BaHgCdAs2 (I-4m2) by r²SCAN+rVV10 -> mass density 7.67 g/cm^3, formation energy with respect to competing phases 78 meV/atom, E_coh 2.71 eV/atom, DOS(EF) 0.03 per eV per atom
K₂LiScF₆ (P4/mmm, #123) by r²SCAN0 -> theoretical band-gap energy 8.53 eV
Fe2CoPtN (P4/mmm) by r²SCAN -> highest magnetic moment on any atom 2.77 μB, volume magnetization μ0M 1.60 T, absolute value of the spin polarization at EF 65 %, energy advantage of parallel spin alignment over the best alternative arrangement 78 meV per magnetic atom
C₆H₈S₃ (C2, #5) by r²SCAN+D4 -> enthalpy of formation 0.00 eV/atom
SrMgTl (Imm2, #44) by r²SCAN -> mass density 5.71 g/cm^3, E_coh 2.21 eV/atom, DOS(EF) 0.40 per eV per atom
PaPtGe (P-6m2, #187) by PBEsol, harmonic -> softest optical mode frequency at q = 0 in GGA-PBEsol (negative if unstable) -86 cm^-1, highest Γ-point phonon frequency without LO-TO splitting (PBEsol) 246 cm^-1, lowest phonon frequency at cell-doubling q-points (PBEsol, negative if imaginary) -40 cm^-1, PBEsol frequency of the most unstable phonon mode (negative, or 0 if no mode is unstable) -86 cm^-1, maximum lattice vibrational frequency at the PBEsol level 262 cm^-1
RhAsS (F-43m, #216) by HSE06 -> theoretical band-gap energy 0.00 eV [expt.: RhAsS (phase not stated): band gap = 1.2 eV]
β′-NbRu by PBE -> elastic shear modulus 54.5 GPa, E 152 GPa
Ta2W3N4 (P63/mmc) by r²SCAN -> mass density 16.14 g/cm^3, formation energy with respect to competing phases 117 meV/atom, E_coh 7.26 eV/atom, DOS(EF) 0.26 per eV per atom
Rb2CuCoCl6 (I4/mmm) by r²SCAN+rVV10 -> enthalpy of formation -1.51 eV/atom
L21 Ni₂FeGa by PBE -> net magnetic moment μ 0.84 μ_B/atom [expt.: Ni2FeGa (orthorhombic martensite): saturation moment per atom = 0.792 μB (5 K)]
Rb₂MgMnF₆ (P4/mmm, #123) by r²SCAN+U -> V/N 14.3 Å^3/atom
HeFe2F6 (Fm-3m) by HSE06 -> theoretical direct gap Eg^dir 5.57 eV, mass density 3.32 g/cm^3
Sr₂CrRuO₆ (P4/mmm, #123) by r²SCAN -> mass density 6.01 g/cm^3, formation energy with respect to competing phases 48 meV/atom, E_coh 5.42 eV/atom, DOS(EF) 0.25 per eV per atom
AgFe₂O₄ (P-1, #2), double counting: following, kelvin: 600 by PBEsol+DMFT at 600 K -> magnetic-ion share of the DMFT DOS at the gap edge where that share is smaller (0 if gapless or if a wide band sets the gap) 19 %
alpha-cadmium(II) sulfate by HSE06 -> theoretical band-gap energy 5.26 eV